crystal, symmetry, case, functional, total net spin on carbon atoms [electrons], total net spin on scandium atoms [electrons], total net spin on silicon atoms [electrons]
4H-silicon carbide, P63mc, "C vacancy next to Sc at the Si position, polytype: 4H, defect charge: -2, total spin: 1/2, C site: hexagonal, Si site: quasi-cubic, approx. defect point group: Cs", HSE, 0.24, 0.22, 0.54